We ran optPBE-vdW on Cr₃Pt₂Pd₅ in P4/mmm, #123 and found that its net spin moment is 0.2 μ_B/atom.
We ran DFT-HSE06 on TiMnIrSn in F-43m, #216 and found that its calculated smallest direct gap is 1.843 eV and its hole effective mass mh* harmonically averaged over directions is 0.381 m₀.
When Sc₆MnTeSe in P-62m, #189 is calculated with MACE-MPA-0 (machine-learned potential), the wavenumber of the lowest-lying optical phonon at the Brillouin zone centre (negative if imaginary) is 28.63 cm-1.
We ran DFT-HSE06 on NaIn₄I₅ in R-3m, #166 (remark: doubtful: two programs disagree under PBEsol) and found that its c lattice constant is 60.80 Å.
When GeMn₂F₆ in P-31m, #162 is calculated with MACE-MPA-0 (machine-learned potential), the bulk elastic modulus is 77 GPa.
We ran DFT-HSE06 on AgFe₂SbTe₄ in I-42m, #121 (remark: not the ground state) and found that its cell volume per atom is 33 A^3/atom.
When HfTa₃ in Fm-3m, #225 is calculated with SevenNet-l3i5 (machine-learned potential), the C11 is 180.4 GPa, the C12 is 158.7 GPa and the C44 is -1.54 GPa.
We ran DFT-r2SCAN on Ir₂Pt₂Cu₃ in C2/m, #12 and found that its mean distance d_avg of the 12 nearest atoms from the Ir site is 2.674 Å.
We ran DFT-r2SCAN on V₄Cr in R-3m, #166 and found that its D(E) averaged from about 0.2 eV below to about 0.2 eV above EF is 1.328 states/eV per atom.
We ran DFT (LDA) on CuBiO₂ in Pma2, #28 (remark: doubtful) and found that its hole effective mass mh* harmonically averaged over directions is 0.645 m₀.
When IrCoRhAl₄ in Amm2, #38 is calculated with BEEF-vdW, the cell volume per atom is 15 A^3/atom.
When Mn₂OsSi in F-43m, #216 is calculated with SevenNet-l3i5 (machine-learned potential) (remark: without LO-TO splitting), the highest phonon wavenumber at q = 0 (without LO–TO splitting) is 284 cm-1.
When Ba₃Ti₂O₇ in Imm2, #44 (-1% biaxial strain in the (010) plane) is calculated with SG4, the effective mass of electrons is 0.64 m₀.
We ran DFT-PBEsol on Sc2HfN3 in P-3m1 and found that its D(E) averaged from about 0.2 eV below to about 0.2 eV above EF is 0.173 states/eV per atom.
When AgTlGeF₆ in F-43m, #216 is calculated with DFT (LDA), the effective mass of electrons is 0.83 m₀.
We ran SevenNet-0 (machine-learned potential) on AgZn₂GaO₄ in I-42m, #121 and found that its wavenumber of the lowest-lying optical phonon at the Brillouin zone centre (negative if imaginary) is 66.57 cm-1.